crystal; space group; method; remark; Sr₂Pd₆Sn–Sr₂Ni₆Sn mixing energy (C2/m endmembers as reference) [meV atom⁻¹]
intermetallic Sr₂Ni₃Pd₃Sn; P1; optB86b-vdW; doubtful: it includes the strain energy of another functional's geometry; 10.82
Sr2Ni5PdSn; Cm; optB86b-vdW; doubtful: it includes the strain energy of another functional's geometry; 7.017